Formula & Space group & Case & Method & Remark & Electron affinity [eV] \\
\hline
monoclinic InSbSe & No. 6 & two-dimensional (2D) nanosheet, 4 layers & rVV10 & doubtful & 3.87 \\
MnS2 & - & sheet & HSE06 hybrid DFT & - & 5.30 \\
rhombohedral ZrS$_2$ & No. 166 & two-dimensional (2D) nanosheet, 5 layers & HSE06+D3 & - & 5.21 \\
orthorhombic In$_4$GeS$_3$(100) surface & No. 59 & 5.5 Å film & r2SCAN+SOC & - & 3.99 \\
SnTiO3 & P21/m & (010) surface, 3.7 Å film & r2SCAN meta-GGA & - & 3.18 \\
rhombohedral K$_4$ZnSb$_2$(10$\bar{1}$0) surface & No. 166 & 8.6 Å film & DFT-LDA & - & 2.18 \\
GaO & Immm & (100) surface, 9.8 Å film & DFT (PBEsol) & - & 4.04 \\
monoclinic Pb$_2$CdSeTe$_2$(110) surface & No. 12 & 8.3 Å film & r2SCAN meta-GGA & - & 3.44 \\